Simulation summary

Crystal, Space group, System, Functional, Remark, Energy of substitution [eV]
TaTe2H, "R3m, No. 160", "Bi-on-Te substitution (BiTe) (site 2 of 2), 1 in 32", DFT (PBEsol), doubtful: it includes the strain energy of another functional's geometry, 1.64
GaAl2PSb2, "P3m1, No. 156", "In-on-Al substitution (InAl) (next to 4 Sb), 1 in 18", DFT (r2SCAN), -, 0.32
NaBi2TaO6, "R3, No. 146", "W-on-Ta substitution (WTa), 1 in 4", AM05, doubtful: it includes the strain energy of another functional's geometry, 3.70
Ba3Pd7In2, "C2/m, No. 12", "Tl-on-In substitution (TlIn), 1 in 6", PET-OMAD-S (machine-learned potential), -, 0.61
Ag2HgGeSTe3, Cm, "Br substituting for S, 1 in 4", DFT (r2SCAN), -, 0.18
AuCuInSn3, "P3m1, No. 156", "Bi-on-Sn substitution (BiSn) (site 4 of 6), 1 in 18", optPBE-vdW, doubtful: it includes the strain energy of another functional's geometry, 0.17
Al6PAs5, "C222, No. 21", "Sn-on-As substitution (SnAs) (site 1 of 3), 1 in 10", PET-OMat-S (machine-learned potential), -, 2.34
YScCS, "R3m, No. 160", "Si-on-C substitution (SiC), 1 in 13", optB86b-vdW, doubtful: it includes the strain energy of another functional's geometry, 1.09
ScGeTe3, -, "I-on-Te substitution (ITe) (next to 3 Ge and 3 Sc) in a sheet, 1 in 12", r2SCAN+SOC, doubtful: it includes the strain energy of another functional's geometry, -0.80
1T-TiSe2, P-3m1, "Ir substituting for Ti, 1 in 9", rVV10, -, 2.61
wolframite-type magnesium tungsten oxide, "P2/c, No. 13", "Rh-on-Mg substitution (RhMg), 1 in 4", r2SCAN+rVV10, -, 6.07
W2S2SeTe, "P3m1, No. 156", "Sb-on-Te substitution (SbTe) (site 1 of 2), 1 in 8", rVV10, doubtful, 0.64
CrPd3Au2, "C2/m, No. 12", "W-on-Cr substitution (WCr), 1 in 6", DFT (r2SCAN), not the ground state; doubtful, 0.39
CaCu2O3, "Pmmn, No. 59", "K-on-Ca substitution (KCa), 1 in 8", DFT (r2SCAN), -, 3.62
Ca3PtZn3, P-1, "Cu substituting for Pt, 1 in 4", DFT (r2SCAN), -, 1.99
Co3Se4 (tricobalt tetraselenide), "I41/amd, No. 141", "Sb-on-Se substitution (SbSe), 1 in 16", DFT (PBEsol), -, 0.81
Ca3Pt7Zn2, C2/m, "Al substituting for Zn, 1 in 6", r2SCAN+D3(BJ)-ATM, -, -0.96
Gd2Mo3O12, P-421m, "V substituting for Mo (site 1 of 2), 1 in 6", DFT (r2SCAN), -, 1.40
TaMoS3Se, Cm, "F substituting for S (site 1 of 3), 1 in 18", PET-MAD-S 1.6 (machine-learned potential), doubtful: it includes the strain energy of another functional's geometry, -1.99
RhNiP, P4/nmm, "Al substituting for Ni, 1 in 8", PET-OMat-S (machine-learned potential), -, 1.15
ScNiAl, "P31m, No. 157", "Ge-on-Al substitution (GeAl), 1 in 9", PET-OMAD-S (machine-learned potential), -, -0.64
Ir1 Ta1, Pmma, "bismuth dopant on an iridium site (site 2 of 2), 1 in 12", DFT-LDA, doubtful: it includes the strain energy of another functional's geometry, 3.44
ScW2Al4, "I4/mmm, No. 139", "Sn-on-Al substitution (SnAl), 1 in 16", hybrid DFT (HSE06), doubtful: it includes the strain energy of another functional's geometry, 1.07
RhSn2, I4/mcm, "Ni substituting for Sn, 1 in 16", hybrid DFT (HSE06), doubtful: it includes the strain energy of another functional's geometry, 1.33
half-Heusler NbCoGe, -, "W-on-Nb substitution (WNb), 1 in 8", DFT (r2SCAN), -, 2.01
HfTiGe, "P31m, No. 157", "Ta-on-Hf substitution (TaHf), 1 in 9", SevenNet-0 (machine-learned potential), -, 0.57
Sc3NbO, "R-3m, No. 166", "Bi-on-Nb substitution (BiNb), 1 in 7", DFT (r2SCAN), -, -3.20
CaFeNiSi2, "I-4m2, No. 119", "Mo-on-Fe substitution (MoFe), 1 in 5", DFT (r2SCAN), -, 0.23
MgCd7Se3Te5, "Cm, No. 8", "As-on-Se substitution (AsSe) (site 1 of 2), 1 in 6", GAM, -, 1.93
Ni3N, P6322, "Pt substituting for Ni, 1 in 18", hybrid DFT (HSE06), doubtful: it includes the strain energy of another functional's geometry, 0.77
MgHgSi2P4, I-4, "In substituting for Mg, 1 in 8", DFT-LDA, doubtful: it includes the strain energy of another functional's geometry, 1.63
MgCdZn6O8, Pm, "P substituting for O (site 5 of 8), 1 in 16", r2SCAN+D3(BJ), -, 4.86